First-principles data

HSE06+D3 predicts that triclinic C10H9N3 (space group P-1, #2) (P = 1 GPa) has a calculated direct gap Eg,dir of 3.612 eV and a hole eff. mass (directional harmonic avg.) of 2.637 m₀.